formula; symmetry; method; remark; result
Ta₆O; C2/m; BEEF-vdW; -; computed bandgap 0.00 eV
HoNi₃B₂; P6/mmm; HISS; not the ground state; total magnetic moment per atom 0.85 Bohr magnetons per atom